First-principles data

Calculations on conduction electrons in AlSe2Sn (space group I4/mcm, no. 140) with r²SCAN + SOC (remark: The undoped crystal's own electrons and holes change the coefficient by 10 μV/K or more up to 10²¹ per cm³ at 300 K, up to 10²¹ at 600 K and up to 10²¹ at 900 K, and the second set's often at heavier doping and lower temperature too. Those values hang on the overlap, and on giving electrons and holes the same relaxation time. r2SCAN can close a real gap. HSE06 gives these bands no gap) yield a Seebeck coefficient at 900 K and a carrier concentration of 1e+18 cm⁻³ of -8 μV K⁻¹, a Seebeck coefficient at 900 K and a carrier concentration of 1e+19 cm⁻³ of -8 μV K⁻¹, a Seebeck coefficient at 900 K and a carrier concentration of 1e+20 cm⁻³ of -8 μV K⁻¹ and a Seebeck coefficient at 900 K and a carrier concentration of 1e+21 cm⁻³ of -6 μV K⁻¹.
Calculations on AgIn3As2S2 (space group P-4m2) with r²SCAN+rVV10 (remark: without LO-TO splitting) yield a highest Γ-point phonon frequency of 292 cm-1.
With r²SCAN+U, we obtain for O4TaTi (space group I41md, no. 109) a dω/dP of the highest-frequency phonon of 4.5 cm-1/GPa, a mode gamma of the highest-energy phonon of 1.21, a lowest Grüneisen parameter among modes from 50 cm-1 upward of -6.0 and a B0 of 225 GPa.
Calculations on AgBaBiSe3 (space group P21/m, no. 11) with r²SCAN+rVV10 yield a phonon contribution to the Helmholtz free energy (T = 50 K) of 17 meV atom⁻¹, a phonon contribution to the Helmholtz free energy (T = 100 K) of 9 meV atom⁻¹, a phonon contribution to the Helmholtz free energy (T = 200 K) of -21 meV atom⁻¹, a phonon contribution to the Helmholtz free energy (T = 298 K) of -64 meV atom⁻¹, a phonon contribution to the Helmholtz free energy (T = 600 K) of -238 meV atom⁻¹ and a phonon contribution to the Helmholtz free energy (T = 1000 K) of -529 meV atom⁻¹.
With HSE06 + SOC, we obtain for electrons in Be2Si2AsP3 (space group C2) a Seebeck coefficient at 900 K and a carrier concentration of 1e+18 cm⁻³ of -600 μV K⁻¹, a Seebeck coefficient at 900 K and a carrier concentration of 1e+19 cm⁻³ of -404 μV K⁻¹, a Seebeck coefficient at 900 K and a carrier concentration of 1e+20 cm⁻³ of -225 μV K⁻¹ and a Seebeck coefficient at 900 K and a carrier concentration of 1e+21 cm⁻³ of -99 μV K⁻¹.
With DFT (r2SCAN), we obtain for Fe15Mn (space group Pm-3m, no. 221) a relative volume increase due to zero-point motion of 0.64 % of volume, a V(300 K) of 11.93 A^3/atom, a crystal density (300 K) of 7.76 g/cm^3, a static bulk modulus of 157 GPa, an inverse compressibility at 0 K of 153 GPa and an inverse compressibility at 300 K of 148 GPa.
Calculations on In2S2Te (space group I41md, no. 109) with r²SCAN+rVV10 yield an In–S nearest-neighbor distance of 2.47 Å and an In–Te nearest-neighbor distance of 2.73 Å.
Calculations on Ca7Ir2NiO12 (space group R32, no. 155) (at 300 K) with r²SCAN+U yield a frequency ω at which the normalized cumulative κL of 100 nm grains reaches 50% of 60 cm-1 and a frequency ω at which the normalized cumulative κL of 100 nm grains reaches 90% of 264 cm-1.
Calculations on AuNa5O4 (space group C2/m, no. 12) with DFT (r2SCAN) yield a Na rms displacement from equilibrium along a, ⟨u_a²⟩^(1/2), at 298 K of 0.118 Å, a Na rms displacement from equilibrium along b, ⟨u_b²⟩^(1/2), at 298 K of 0.112 Å, an rms thermal displacement of Na atoms parallel to c at 298 K of 0.120 Å, an Au rms displacement from equilibrium along a, ⟨u_a²⟩^(1/2), at 298 K of 0.083 Å, an Au rms displacement from equilibrium along b, ⟨u_b²⟩^(1/2), at 298 K of 0.077 Å and an rms thermal displacement of Au atoms parallel to c at 298 K of 0.086 Å.
Calculations on ilmenite-type Cl3MgNa with DFT (r2SCAN) yield an energy above the ground-state hull of 6 meV atom⁻¹, a cohesive energy of 3.47 eV per atom and a density of 2.24 g/cm^3.
With DFT (r2SCAN), we obtain for Ca2NbO6Pd (space group P21/m, no. 11) an rms atomic displacement of calcium per Cartesian direction at 0 K of 0.049 Å, an rms atomic displacement of palladium per Cartesian direction at 0 K of 0.031 Å, an rms atomic displacement of niobium per Cartesian direction at 0 K of 0.032 Å and an rms atomic displacement of oxygen per Cartesian direction at 0 K of 0.057 Å.
Calculations on PtAlCrO6 (space group P42nm) (at 600 K) with DFT (r2SCAN) yield a third- to second-order force ratio F3/F2 in percent at classical thermal displacements of 16, a 4ph percentage of the scattering rate of heat-carrying modes of 4 and a percentage of lattice thermal conductivity from wave-like tunnelling of 3.